Calculated properties

Calculations on tetragonal Cu5Al4 (space group No. 139) ([100] axis strained uniaxially by -2%) with MACE-MPA-0 (machine-learned potential) yield an energy difference ΔE with respect to the unstrained lattice of 2.101 meV atom⁻¹ and a uniaxial normal stress (compression negative) of -2.650 GPa.